Computed values

With PBEsol, we obtain for KCO3 (R-3c) a density of states within about 0.2 eV of the Fermi energy of 1.081 states/eV per atom, a VRH shear modulus G of 5.55 GPa, a Hill Young's modulus E_H of 15.07 GPa, a C11 of 31.76 GPa, a C12 of 14.09 GPa and a C13 of 14.88 GPa.
Calculations on IrSi (P4/nmm) with LDA yield a density of states within about 0.2 eV of the Fermi energy of 0.612 states/eV per atom and a Fermi velocity averaged over the Fermi surface of 4.975 10⁵ m/s.
Calculations on Cu2PbTe3 (No. 44) (using the Cu2SnTe3 cell parameters) with r2SCAN yield a density of states within about 0.2 eV of the Fermi energy of 0.468 states/eV per atom.
With optB88-vdW, we obtain for Mo2Ag2Cu (No. 107) (external pressure of 4 GPa) a density of states within about 0.2 eV of the Fermi energy of 0.696 states/eV per atom.
Calculations on Ba2HgCu (No. 160) with TASK yield a density of states within about 0.2 eV of the Fermi energy of 0.892 states/eV per atom and a Fermi velocity averaged over the Fermi surface of 3.569 10⁵ m/s.
Calculations on BaPdAlSi2 (No. 107) with WC yield a density of states within about 0.2 eV of the Fermi energy of 0.326 states/eV per atom.
With PBEsol, we obtain for Cr2Co (Fd-3m) (-1% biaxial strain in the (111) plane) (remark: doubtful: the average over energy may be far from the value at the Fermi level itself, and can even change the other way) a density of states within about 0.2 eV of the Fermi energy of 1.064 states/eV per atom.
Calculations on ZrVMo (No. 156) (using the ZrNbMo cell parameters) with WC yield a density of states within about 0.2 eV of the Fermi energy of 1.348 states/eV per atom and a Fermi velocity averaged over the Fermi surface of 2.739 10⁵ m/s.
With r²SCAN+SOC, we obtain for Zr4CN3 (R-3m) (at 3 GPa) a density of states within about 0.2 eV of the Fermi energy of 0.292 states/eV per atom.
With PBEsol, we obtain for TiTaCr4 (No. 216) a density of states within about 0.2 eV of the Fermi energy of 0.633 states/eV per atom.
With HSEsol, we obtain for Ti6SiAs (No. 200) a density of states within about 0.2 eV of the Fermi energy of 0.989 states/eV per atom.
With TPSS, we obtain for Ca2AgY (No. 99) a density of states within about 0.2 eV of the Fermi energy of 1.150 states/eV per atom and a Fermi velocity averaged over the Fermi surface of 2.477 10⁵ m/s.
Calculations on Ca2AuAg (No. 123) with rev-vdW-DF2 yield a density of states within about 0.2 eV of the Fermi energy of 0.704 states/eV per atom and a Fermi velocity averaged over the Fermi surface of 6.130 10⁵ m/s.
Calculations on Nb2TaMo (No. 12) with r2SCAN yield a density of states within about 0.2 eV of the Fermi energy of 1.083 states/eV per atom, a Fermi velocity averaged over the Fermi surface of 5.537 10⁵ m/s, a direction-averaged ω_p of 8.137 eV and a (ρλ)_avg over directions of 5.237 10⁻¹⁶ Ω m².
Calculations on Zr2NiAg (No. 225) with OFR2 yield a density of states within about 0.2 eV of the Fermi energy of 1.319 states/eV per atom and a Fermi velocity averaged over the Fermi surface of 3.100 10⁵ m/s.
Calculations on Ni2CoIn3 (No. 65) (using the Ni2AuIn3 cell parameters) with r2SCAN yield a density of states within about 0.2 eV of the Fermi energy of 0.575 states/eV per atom, a degree of spin polarisation around E_F of -41.14 %, a largest single-site spin moment (m_max) of 1.878 μB, a direction-averaged ω_p of 4.602 eV and a (ρλ)_avg over directions of 14.45 10⁻¹⁶ Ω m².